According to B3LYP, ordered Na0.5Li0.5Cl (P4/mmm, No. 123) has a theoretical smallest direct gap of 7.167 eV.
According to MACE-MPA-0+D3(BJ) (machine-learned potential), HgZnS2 (P63mc) (+2.4% uniaxial strain along [11-20], other dimensions held) (remark: without LO-TO splitting) has a top optical phonon of 316 cm-1.
According to EAM (force field), CoFe3Ni5Pt3 (Pmm2, No. 25) (biaxial ε_∥ = +3%, (001) plane) has a volume of 12 Å³/atom.
According to DFT (LDA), S7SeSn3V (P3m1, No. 156) (biaxial ε_∥ = +1%, (0001) plane) has a density of states within about 0.4 eV of the Fermi level of 0.313 states/eV per atom, a spin polarisation near the Fermi level of 69.20 % and a largest spin moment on one atom of 1.562 μB.
According to DFT-r2SCAN, MgCuP (Pnma) (+4.5% shear strain between [100] and [001]) has a mean distance to the nearest neighbour of 2.455 Å, a shortest distance from P to its first shell of neighbours of 2.368 Å and a longest distance from P to its first shell of neighbours of 2.782 Å.
According to SevenNet-0 (machine-learned potential), CoNiPd (P3m1, No. 156) has a shear modulus (Hill average) of 58.95 GPa, a Young's modulus (Hill average) of 161.2 GPa, an elastic constant C11 of 308.7 GPa, an elastic constant C12 of 162.6 GPa, an elastic constant C13 of 128.8 GPa and an elastic constant C33 of 363.8 GPa.
At the PET-OMAD-S (machine-learned potential) level, RhTa2 (I4/mcm, No. 140) shows a volume of 17 Å³/atom.
At the SevenNet-l3i5 (machine-learned potential) level, RuSi (P213) (on the lattice of CoSi) shows a lowest optical phonon at the zone centre (negative if imaginary) of 173.6 cm⁻¹.
At the PET-OMat-S (machine-learned potential) level, AlIn3N6Sc2 (P2/m, No. 10) shows an energy of formation of -0.6 eV/atom.
At the DFT-PBEsol level, potassium bismuth disulfide (Cmmm, No. 65) (P2/m site ordering, fraction of unlike pairs = 67%) shows a density of 5.190 g/cm³ and a mean distance to the nearest neighbour of 2.851 Å.
At the DFT-PBEsol level, LaTh (Pm-3m, No. 221) shows a density of 9.682 g/cm³, a mean distance to the nearest neighbour of 3.457 Å, a lattice constant a of 3.992 Å and a mean distance from the La site to its 8 nearest neighbours of 3.457 Å.
At the DFT-PBEsol level, Al2BiLaO6 (I-42m, No. 121) shows a mean electron mass of 0.29 m_e.
At the MACE-MPA-0 (machine-learned potential) level, B6Mn2Ta (P6/mmm, No. 191) shows a shear modulus (Hill average) of 170.8 GPa, a Young's modulus (Hill average) of 414.3 GPa, an elastic constant C11 of 594.4 GPa, an elastic constant C12 of 173.4 GPa, an elastic constant C13 of 135.6 GPa and an elastic constant C33 of 264.9 GPa.
According to DFT-PBEsol, Se8Ta3 (R-3, No. 148) (with the lattice vectors of Ir3Se8) has a mean distance to the nearest neighbour of 2.469 Å and a mean distance from the Ta site to its 6 nearest neighbours of 2.488 Å.
At the DFT (LDA) level, MgCd4ZnTe6 (Cm) (+1% biaxial strain in the (001) plane) shows a hole mass (harmonic mean over directions) of 0.166 m_e.
At the revPBE level, FeMn3Si4 (R3, No. 146) (sheared by +1.5% between the [0001] and [11-20] axes) shows a density of states within about 0.2 eV of the Fermi level of 1.112 states/eV per atom, an energy relative to the unstrained cell of 1.016 meV/atom and a shear stress of 1.949 GPa.